Calculated properties

| crystal | symmetry | case | functional | remark | result |
|---|---|---|---|---|---|
| Rh in place of one Al atom 4.1 Å below the Al/Co-terminated CoAl(110) surface | - | - | rev-vdW-DF2 | this method missed its lab check on pure metals | substitutional energy of Rh at the Al site (μ_Rh and μ_Al from the pure solids) 2.17 eV |
| aqueous cleavage of the In-O bond of In(OH)2(H2O)-OGa(OH)2(H2O) (a cluster model of an oxide of In, Ga, Zn or Sn, such as IGZO or ITO) by F⁻ | - | 3 further explicit waters, etchant at 1 mol/L, a path on which the metal first binds the new group | ωB97M-V/SMD//B3LYP-D4 | this method missed its lab check; includes the metal's uptake of water; the metal may hold too few waters; forms with a further bridge, which can be much lower, were left out | ΔG(separated reactants → reactant complex) at 25 °C -33.6 kJ/mol; free energy of the In–F bond-forming transition state TS1 relative to the isolated reactants at 25 °C -8.4 kJ/mol; ΔG of the product complex vs. separated reactants (25 °C) -27.7 kJ/mol |
| MgO | Fm-3m, no. 225 | Ni-for-Mg substitution (Ni_Mg), in its lowest form at each charge | r²SCAN | not checked against measurements | V_rel (q = 0) -0.7 Å^3 |
| isolated Zn adatom on Re(0001) | - | - | transition-state theory on PBEsol with r²SCAN+rVV10's prefactor | the same calculation in r2SCAN+rVV10 missed its lab check on barriers | k_hop per path along the easiest direction (T = 25 °C) 1.2e+10 s⁻¹; k_hop per path along the easiest direction (T = 100 °C) 3.3e+10 s⁻¹ |
| gaseous In(NH2)Cl2 | - | - | ωB97X-D3(BJ) | - | net dipole moment 2.93 D |
| W(110) surface, bare before 14.2 O per nm² were added | - | one impact of a neutral 15 eV Ar atom, incident along the normal, aimed at a point 0.1 Å from the middle of the widest gap between the top atoms, on a line that passes 1.47 Å from O 1.2 Å above the top and 1.59 Å from O 1.2 Å above the top, slab at 0 K, depths below the host's highest atom, negative above it | r²SCAN molecular dynamics | one trajectory, not a mean | nearest-neighbor distance dNN of the projectile at 1.3 fs 3.33 Å; nearest-neighbor distance dNN of the projectile at 8.9 fs 2.77 Å; nearest-neighbor distance dNN of the projectile at 16.6 fs 2.27 Å; nearest-neighbor distance dNN of the projectile at 26.3 fs 1.96 Å; nearest-neighbor distance dNN of the projectile at 45.3 fs 2.05 Å; nearest-neighbor distance dNN of the projectile at 47.5 fs 2.03 Å |
| surface reaction Ni(CH2CHCH2)2* → Ni(CH2CHCH2)(CH2CHCH)* + H* on silicon-terminated NiSi2(111) precovered with 2.6 N(CH3)2/nm² | - | 1.15 nm² cell | rev-vdW-DF2 | this method missed its lab check on clean surfaces' barriers | Ea from the adsorbed reactant 1.31 eV; apparent activation energy relative to the gas-phase reactant -0.82 eV; transition-state energy relative to that on the clean surface, both referenced to the gas phase 0.74 eV |
| Si4O5N2 on Si(001) | - | O atom (bonded to 2 Si at 1.62 to 1.68 Å with an angle of 129°; 2.1 Å from the defect's centre; 5.3 Å into the amorphous Si4O5N2 from the other interface) at a Si dangling bond (backed by two N and one O) with added Cl (charge 0; 4.2 Å into the amorphous Si4O5N2 from the interface) in a stack | PBEsol ΔSCF on HSE06 geometries | atoms' shifts narrowly missed their lab check; one small model of the interface | O 1s XPS peak shift toward higher binding energy from the average position inside the amorphous Si4O5N2 before the defect is introduced 0.46 eV; oxygen 1s chemical shift excluding final-state screening, referred to the average photoemission line inside the amorphous Si4O5N2 film without the defect 0.62 eV; final-state shift ΔEFS(O 1s) vs. the mean line inside a-Si4O5N2 without the defect -0.16 eV |
| interstitial O near the interface of SiO2 on the polar faces of Al0.25Ga0.75N | - | 5.1 Å into the Al0.25Ga0.75N from interface 2, the N face, (000-1), of Al0.25Ga0.75N against SiO2, bonded to 2 Al + 2 Ga at charge +2, bonded to 3 Al at charge -2 | HSE | one site in one model; the defect moves or rebonds away from this site | total spin magnetisation in charge state +2 2 Bohr magnetons; length of the shortest bond formed by the O atom, with Al, charge state +2 1.865 Å; intrinsic atomic orbital (IAO) partial charge of O in charge state +2 -0.77 e; maximum Hirshfeld spin moment on a single atom (N), charge state +2 0.71 Bohr magnetons |
| baddeleyite (ZrO2) | - | C-for-O substitution next to an Y-for-Zr substitution (C_O–Y_Zr), charge +2, spin 1/2, on the O site with 3 Zr at a mean 2.09 Å, about C1 symmetry, nucleus: Zr with 6 O at 2.07 to 2.24 Å and 1 C at 2.31 Å, 2.31 Å from the atom with the most spin | HSE | the isotropic part is numerically unsure by about 3 MHz; the isotropic part lacks core polarization | ⁹¹Zr hyperfine interaction tensor eigenvalue closest to zero 3.16 MHz; ⁹¹Zr hyperfine interaction tensor eigenvalue of second-largest magnitude -6.06 MHz; ⁹¹Zr principal hyperfine coupling constant of largest magnitude -38.8 MHz |
| amorphous In-Ga-O with In:Ga = 2:1 | - | O atom (bonded to 3 In and 1 Ga at 1.91 to 2.43 Å), defect-free, quenched sample 8 | r²SCAN | such values missed their lab check; a learned potential made the glass | ¹⁷O quadrupole coupling C_Q (eQV_zz/h) 3.95 MHz; EFG asymmetry parameter η 0.56 |
| H loss from cyclo[C(CF3)CHC(CF3)OSiHO]* to the surface, giving cyclo[C(CF3)CHC(CF3)OSiO]* + H*, on Cu(111) | - | - | RPBE//rev-vdW-DF2 | not checked against measurements | ΔE of reaction with adsorbates at infinite separation -0.49 eV |
| IrO2 | P42/mnm | V migration by the vacancy mechanism, on Ir's site, paired with a vacancy of Ir | r²SCAN | this method missed its lab check | activation energy for diffusion with a frozen-in vacancy concentration 4.33 eV |
| a-C:H (36 at.% H, C96H54) | - | reaction C=C + HCl → C(Cl)-CH of one molecule with one C=C bond, at one 1.37 Å bond picked for a low product, with the attacked C bonded to 1 H and 2 C, and the double bond's other C to 3 C at angles of 108° and 127° to the bond, with the molecule beside it, before it reacts | r²SCAN+rVV10 | the glass is a bond-switching model; other bonds change too; the molecule is no longer intact at the start | distance from the attacked C to the double bond's other C 1.55 Å; C(attacked)–Cl(molecule) distance 3.39 Å; distance of the transferred hydrogen atom from the molecule's chlorine atom 2.32 Å; distance from the double bond's other C to the transferred H 2.17 Å |
| (0001)-oriented wurtzite-type ZnO between Co(0001) electrodes at zero bias | - | 8 cation planes thick, hcp Co strained to fit the film, abrupt single-domain model | r²SCAN+rVV10 | not checked against measurements; an electrode reconstructed; carriers spilled into the film in r2SCAN+rVV10, so barriers and fields reflect a pinned band edge, not the interface | P⊥ (E = 0, mid-film structure, vs. layered hexagonal) 87.7 μC/cm²; electric displacement field at the center of the film 90.1 μC/cm² |
| sapphire (Al2O3) | - | Y-for-Al substitution next to an Y-for-Al substitution (Y_Al–Y_Al), charge +1, spin 1/2, about C1 symmetry, nucleus: Al with 6 O at 1.80 to 2.01 Å, 1.97 Å from the atom with the most spin | r²SCAN on HSE06 geometries | - | quadrupole coupling constant CQ(²⁷Al) 3.99 MHz; net spin within the atom's Voronoi cell -0.007 electrons |
| clean GaP(110) | - | reaction Al (adatom) + Ga (top layer) → Al (top layer) + Ga (adatom) (incorporation of an adatom), 1.25 nm² cell | r²SCAN+rVV10 | not checked against measurements | ΔE_inc (negative if favourable) -0.65 eV |
| 3C-GaP | - | Ag-for-Ga substitution (Ag_Ga), net spin 1 μB at charge -1 and 0 μB at charge -2 | HSE | such values missed their lab check | 0 K emission peak width (FWHM) for capture of a CBM electron by the -1 charge state 0.13 eV; emission bandwidth at 0 K for hole capture by a center of charge -2 0.13 eV |
| single-layer SnSe2 stacked on polar single-layer Al2Se3 with the α-In2Se3 structure | - | 1×1 on 1×1 cells, the polar layer strained to fit, as the polar layer's dipole switches from away from SnSe2 to toward it | r²SCAN+rVV10 | not checked against measurements; rough, as the gap is nearly or fully closed | energy change per unit area 0.42 meV/Å^2; electrostatic potential step change, top minus bottom vacuum 3.685 V; change in the valence band discontinuity ΔEv (SnSe2 minus polar layer) -1.811 eV; change in conduction band alignment (CBM of SnSe2 referenced to the polar layer's CBM) -1.747 eV; shift in mean atomic-site electrostatic potential of SnSe2 with respect to that of the polar layer 1.798 V |
| zinc blende InP | F-43m, no. 216 | C-for-P substitution next to a C-for-P substitution (C_P–C_P), charge +2, Cs symmetry, local vibrational mode: the highest of 5, mainly a stretch of C-C | RPBE at r²SCAN's lattice | - | ω_harm (64-site cell, 1 k-point) 1829 1/cm |
| Pt(CH3)2(CO)2 adsorbed on Si-terminated PtSi(011) (axes b < a < c) precovered with 17.7 Pt per nm² | - | 1.58 nm² cell | rev-vdW-DF2 | this method missed its lab check on clean surfaces; an adsorbed state may be short-lived; it may split as it lands | energy of adsorption (negative = exothermic) -2.49 eV |
| freestanding HfO2 membrane with (101) faces and 8 cation layers, derived from the polar oIII polymorph (Pca2_1) | - | polar axis c, with 1 HCl taken up on each face per 36 Å² cell | r²SCAN on r²SCAN+rVV10 geometries | not checked against measurements; includes the effect of the field from its faces' net charge; the bare film is only metastable; it may have no barrier to the lower form; only metastable | reaction energy per HCl taken up by the bare film (negative if exothermic) -2.792 eV |
| the aqueous cleavage of the Ga-O bond of Ga(OH)2(H2O)-OSn(OH)3 (a cluster model of an oxide of In, Ga, Zn or Sn, such as IGZO or ITO) by HF | - | 3 further explicit waters, etchant at 1 mol/L, a path on which the metal first binds the new group | B3LYP-D4/C-PCM | this method missed its lab check; the metal has fewer neighbors than in many solids, so may react far more easily than its film; the metal may hold too few waters; ωB97M-V's barriers on metals are below measured ones; forms with a further bridge, which can be much lower, were left out | increase in Gibbs energy at 25 °C across the pair of points setting the barrier in ωB97M-V 31.9 kJ/mol |
| amorphous In-Ga-Zn oxide (In:Ga:Zn = 3:2:1) | - | O atom (bonded to 2 In and 1 Ga; 3.96 Å from the defect) at an O vacancy (charge 0; the missing O was bonded to 1 In, 2 Ga and 1 Zn; nearest metals Ga at 1.8 Å, In at 1.8 Å, Zn at 2.5 Å, Ga at 2.5 Å and Ga at 3.5 Å) | LAK on r²SCAN geometries | such values missed their lab check; a learned potential made the glass | ¹⁷O quadrupole coupling C_Q (eQV_zz/h) 1.76 MHz |